First-principles data

1. interfacial Ge occupying the Si site in the C54-TiSi2(311)/Si(111) contact, 1.3 x 10^14 cm^-2: HSE06 (remark: the contact is strongly strained; an idealized interface; the same calculation in r2SCAN failed its lab check) interfacial segregation energy (Si bulk reference) -0.07 eV, ΔE_seg from C54-TiSi2 -0.24 eV, ΔE_part (C54-TiSi2 − Si) 0.16 eV